DFT results

When NiMn₂SnO₆ (space group P1) is calculated with r2SCAN+U, the magnetic moment per atom is 0.60 μ_B/atom. When YCo₆Ge₆ (space group Immm) is calculated with DFT-r2SCAN, the enthalpy of formation is -0.20 eV per atom. When Ti₆Si₂P (space group P6̄2m) is calculated with DFT-r2SCAN, the incompressibility is 155 GPa. When Ti5VIr2 (space group P-4m2) is calculated with DFT-r2SCAN, the unsigned on-site spin magnetic moment (V, w/ SOC) is 0.71 Bohr magnetons. When CuTiF6 (space group P-1) is calculated with DFT-HSE06, the calculated E_g^dir is 4.57 eV. We ran r2SCAN with spin–orbit coupling on K2HgGeCl6 (space group R3) and found that its bandgap (r2SCAN, SOC included) is 1.23 eV. When LaPd2F8 (space group C2/m) is calculated with DFT-HSE06, the largest absolute integrated magnetization in any Pd atomic sphere is 0.38 Bohr magnetons. We ran DFT-r2SCAN on HfNb2Al2 (space group P4/mbm) and found that its DOS(E_F) (with SOC) is 0.56 per eV per atom and its SOC-corrected cohesive energy is 5.56 eV per atom. We ran DFT-r2SCAN on Cr₂MnB₂ (space group P4/mbm) and found that its Cr 3d partial density of states at the Fermi level per eV per Cr atom is 0.57, its Mn 3d partial density of states at the Fermi level per eV per Mn atom is 0.33 and its B 2p partial density of states at the Fermi level per eV per B atom is 0.030. We ran DFT-r2SCAN on Ba₃Bi₄O₁₂ (space group Im3̄m) and found that its volume-normalized absorption cross section of a small nanosphere in water (400–700 nm) is 9.9 μm²/μm³ and its volume-normalized absorption cross section of a small nanosphere in water (700–1350 nm) is 32 μm²/μm³. We ran DFT-r2SCAN on Hf₃MoFe₈ (space group R3m) and found that its average Bader charge of Hf is 1.38 e, its average Bader charge of Mo is -0.05 e and its average Bader charge of Fe is -0.51 e. When Fe₆CoIr₅ (space group Immm) is calculated with DFT-r2SCAN, the site-projected magnetic moment of Co is 2.10 Bohr magnetons. When filled β-Mn-type Mo₃Pd₂N is calculated with DFT-r2SCAN (remark: metallic, and in good metals electrons carry most of the heat), the electronic thermal conductivity from the Wiedemann–Franz law at room temperature is 6.7 W/(m K), the Pugh's ratio B/G is 2.19, the longitudinal wave velocity is 6.55 km s⁻¹, the speed of sound (transverse waves) is 3.49 km s⁻¹, the mean sound velocity v_m is 3.90 km s⁻¹, the T_D is 491 K and the minimum lattice thermal conductivity is 1.3 W/(m K). When AuSiTe (space group C2/m) is calculated with r2SCAN+rVV10, the elastic stiffness C44 is 1.6 GPa, the elastic stiffness C55 is 36.9 GPa, the elastic stiffness C66 is 23.4 GPa, the elastic stiffness C15 is 20.0 GPa, the elastic stiffness C25 is 4.5 GPa and the elastic stiffness C35 is -4.5 GPa. We ran r2SCAN+rVV10 on AgSbSe (space group Pnma) and found that its energy above the ground-state hull is 70 meV/atom, its cohesive energy is 2.98 eV per atom, its density is 5.91 g/cm³ and its SOC-corrected formation energy is -0.088 eV per atom. We ran DFT-HSE06 on C₂₈H₃₄N₄ (space group P1̄) and found that its calculated energy band gap is 3.51 eV. When Mg₃In₂Ga₄ (space group C2/c) is calculated with DFT-r2SCAN, the atomic volume is 20.3 Å^3/atom. When LaMgZnAl (space group F-43m) is calculated with DFT-r2SCAN, the average atomic basin volume of lanthanum from Bader analysis is 24.0 Å3, the average atomic basin volume of magnesium from Bader analysis is 7.7 Å3, the average atomic basin volume of zinc from Bader analysis is 26.4 Å3 and the average atomic basin volume of aluminum from Bader analysis is 32.5 Å3. We ran r2SCAN+rVV10 on In₁₅GaBi₄ (space group P4/mmm) and found that its DOS(E_F) (with SOC) is 0.44 per eV per atom. We ran DFT-r2SCAN on La2Fe5B4 (space group Fmmm) and found that its site-projected magnetic moment of La is -0.06 Bohr magnetons. When CsBaUCl₆ (space group P3̄1c) is calculated with r2SCAN+U, the energy above the ground-state hull is 63 meV/atom and the density is 3.21 g/cm³. When Ag₂MnSnSe₄ (space group Pmn2₁) is calculated with r2SCAN+rVV10, the principal component of the electric field gradient at the silver site is -4.17 ×10²¹ V/m², the η of the EFG at Ag is 0.40, the principal component of the electric field gradient at the manganese site is 1.13 ×10²¹ V/m², the η of the EFG at Mn is 0.23, the Mn NQCC (absolute value) is 8.99 MHz and the highest ν_NQR(Mn) is 2.67 MHz. We ran DFT-r2SCAN on VWCr₂ (space group Fm3̄m) and found that its ħω_p is 5.78 eV, its v_F,rms is 5.79 ×10⁵ m/s, its product of electrical resistivity ρ and carrier mean free path λ is 9.47 ×10⁻¹⁶ Ω m² and its degree of spin polarization of the current is -37 %. When Rh₂MnGe (space group P4/mmm) is calculated with DFT-r2SCAN, the ħω_p is 3.34 eV, the v_F,rms is 4.20 ×10⁵ m/s, the product of electrical resistivity ρ and carrier mean free path λ is 20.0 ×10⁻¹⁶ Ω m², the minimum unscreened plasma frequency is 2.61 eV, the max. plasma freq. is 4.45 eV and the resistivity–mean free path product along the best axis is 11.7 ×10⁻¹⁶ Ω m².